DFT results

| crystal | space group | system | functional | remark | formation energy [eV] |
|---|---|---|---|---|---|
| BaRuNiAs2 | I-4m2 | neutral Ru vacancy, 25-atom cell, from the pure elements | MACE-MPA-0 (machine-learned potential) | - | 0.8 |
| ordered Hf0.8Zr0.2C | R-3m | neutral Zr on the Hf site (site 2 of 2), relative to the pure elements, supercell of 30 atoms | GGA-PBE | - | 0.2 |
| rock-salt hafnium nitride | - | neutral N interstitial, 32-atom supercell, N-rich conditions | SevenNet-0 (machine-learned potential) | - | 1.5 |
| L10 VIr | - | neutral vacancy on the Ir sublattice, in-plane strain: +0.75% biaxial, plane: (001), cell size: 32 atoms, μ_Ir at the Ir-rich limit | optB88-vdW | doubtful: it includes the strain energy of another functional's geometry | 2.8 |
| lanthanum tantalate | Cmc21 | neutral vacancy on the O sublattice (site 2 of 4), relative to the pure elements, supercell of 24 atoms | MACE-MPA-0 (machine-learned potential) | - | 6.4 |
| 2H-tin disulfide | - | neutral Li interstitial, 27-atom supercell, S-rich conditions | r2SCAN+D3(BJ) | - | -1.7 |
| ordered In0.75Ga0.25Se0.75S0.25 | P3m1 | neutral vacancy on the S sublattice, relative to the pure elements, supercell of 32 atoms | PET-OMat-S+D3(BJ) (machine-learned potential) | - | 2.9 |
| La2Pt3Pd3 | P-4m2 | neutral N interstitial, relative to the pure elements, supercell of 32 atoms | LDA | - | 1.5 |
| CrFeB4 | P-6m2 | neutral vacancy on the B sublattice (site 1 of 2), relative to the pure elements, supercell of 24 atoms | MACE-MPA-0 (machine-learned potential) | - | 2.0 |
| NbWTe4 | P-6m2 | neutral vacancy on the Te sublattice (next to 3 Nb), relative to the pure elements, supercell of 24 atoms | rev-vdW-DF2 | - | 2.1 |
| ordered Mg0.5Zn0.5O | C2 | neutral Mg on the Zn site (site 2 of 3), relative to the pure elements, supercell of 36 atoms | SevenNet-l3i5 (machine-learned potential) | - | -2.3 |
| BiSb3Te6 | Cm | neutral vacancy on the Sb sublattice (site 2 of 3), relative to the pure elements, supercell of 30 atoms | GGA-PBE | - | 1.3 |
| LaRu4P12 | Im-3 | neutral Ru-on-P antisite, 34-atom cell, from the pure elements | GGA-PBEsol | - | 3.3 |
| InGaAlSb3 | Imm2 | neutral Al interstitial, +2% equibiaxial strain parallel to (100) ({100} of the underlying tetragonal lattice), 30-atom simulation cell, pure elements as reservoirs | PBE+D3(BJ) | doubtful: it includes the strain energy of another functional's geometry | 1.9 |
| SnSSe | P3m1 | neutral vacancy on the S sublattice (site 2 of 4), relative to the pure elements, supercell of 36 atoms | vdW-DF | doubtful: it includes the strain energy of another functional's geometry | 1.0 |
| Zr2CS MAX phase | P63/mmc | neutral H interstitial, 32-atom cell, from the pure elements | PET-OMAD-S (machine-learned potential) | - | 0.8 |
| ordered GaP0.25As0.75 | R3m | neutral Ga interstitial, relative to the pure elements, supercell of 32 atoms | PET-OMat-S (machine-learned potential) | - | 2.5 |
| wurtzite zinc selenide | - | neutral Zn interstitial, 36-atom supercell, Se-rich conditions | PBE+D4 | doubtful: it includes the strain energy of another functional's geometry | 3.5 |
| shandite (Ni3Pb2S2) | - | neutral vacancy on the Pb sublattice (6-fold site), relative to the pure elements, supercell of 28 atoms | r²SCAN | - | 1.6 |
| ordered Ge0.9Si0.1 | Cm | neutral vacancy on the Ge sublattice (site 1 of 9), 30-atom supercell, Si-rich conditions | LDA | doubtful | 2.0 |
| sulfur | P3121 | neutral vacancy, relative to the pure elements, supercell of 24 atoms | PBE+D3(BJ) | doubtful: it includes the strain energy of another functional's geometry | 1.3 |
| Pb2SnO3 | P21/m | neutral Li interstitial, 24-atom cell, from the pure elements | GGA-PBE | doubtful: it includes the strain energy of another functional's geometry | 0.2 |
| cesium lithium sulfate | P63 | neutral vacancy on the S sublattice, relative to the pure elements, supercell of 28 atoms | r2SCAN+D3(BJ) | doubtful: it includes the strain energy of another functional's geometry | 14.2 |
| MgCd2Zn3O6 | Cm | neutral vacancy on the Cd sublattice (site 2 of 2), relative to the pure elements, supercell of 36 atoms | GGA-PBE | - | 4.5 |
| ordered WSe1.25Te0.75 | P1 | neutral vacancy on the Se sublattice (site 3 of 5), relative to the pure elements, supercell of 24 atoms | LDA | doubtful: it includes the strain energy of another functional's geometry | 3.7 |
| ordered In0.375Ga0.5Al0.125P | Pm | neutral vacancy on the P sublattice (site 8 of 8), relative to the pure elements, supercell of 32 atoms | r²SCAN | - | 3.2 |
| FePtNi2 | Cmmm | neutral vacancy on the Pt sublattice, relative to the pure elements, supercell of 32 atoms | MACE-MPA-0 (machine-learned potential) | - | 2.0 |
| aluminum arsenide | - | neutral Cu interstitial, 54-atom supercell, As-rich conditions | GGA-PBEsol | doubtful: it includes the strain energy of another functional's geometry | 1.9 |
| Ni2AsSb | P-6m2 | neutral As-on-Ni antisite, 32-atom cell, from the pure elements | GGA-PBE | - | 1.9 |
| magnesium orthogermanate | Fd-3m | neutral vacancy on the Ge sublattice, relative to the pure elements, supercell of 28 atoms | MACE-MPA-0 (machine-learned potential) | doubtful: the cell, or its vacuum, may be too small for this result | 11.3 |
| ZrSnS2Se2 | Pm | neutral Li interstitial, relative to the pure elements, supercell of 24 atoms | PBE+D3(BJ) | - | -2.5 |
| Hf2CSn MAX phase | - | neutral Sn on the Hf site, relative to the pure elements, supercell of 32 atoms | r²SCAN | - | 4.7 |